* tetragonal CdHg$_2$ZnTe$_4$ (I$\bar{4}$, no. 82), -0.8% equibiaxial strain in (001): GGA-PBEsol calculated band gap 0.00 eV
* pyrite-type MgTe2 (Pa-3): HSE06@PBE calculated band gap 1.69 eV
* cesium sodium rhodium fluoride Cs2NaRhF6 (Fm-3m, cubic): PBEsol+DMFT calculated band gap 3.64 eV
* monoclinic SnBi$_4$S$_7$ (Cm, no. 8), under uniaxial strain of -3% in the [100] direction: HSE calculated band gap 0.90 eV